Mg2SnSiN4 (Pm) by PBE (remark: doubtful: it includes the strain energy of another functional's geometry) → excess enthalpy over a mechanical mixture of P3m1 MgSiN2 and P3m1 MgSnN2 -5.150 meV/atom